r2SCAN run on Sr2VN3 (space group C2/c) finished: mean energy of the longitudinal polar phonons = 50 meV
r2SCAN run on Ga2Se2S (space group Cc) finished: refractive index n for polarisation along θ = 67° from z, φ = 0° from x = 2.446, index of refraction for b-polarized light = 2.483, refractive index n for polarisation along θ = 23° from z, φ = 180° from x = 2.546
r2SCAN+rVV10 and r2SCAN run on HgCd2SeS2 (space group Cmc21) finished: vibrational frequency with the highest IR intensity = 246 cm⁻¹, integrated IR intensity (strongest peak) = 310 km/mol, sum of IR intensities = 1628 km/mol, highest infrared-active longitudinal optical mode frequency = 289 cm⁻¹
r2SCAN run on orthorhombic Li2Nd2Si3 (space group Cmcm) finished: TCR at 300 K = 0.38 % per K, electrical resistivity at 77 K = 7.4 uOhm cm, lowest 8 nm nanowire resistivity among the three axes at 300 K = 100 uOhm cm, current-weighted carrier mean free path ℓ (300 K) = 14 nm, Drude lifetime τ_D at T = 300 K = 27 fs, κ_e (Wiedemann–Franz, 300 K) = 13 W/m·K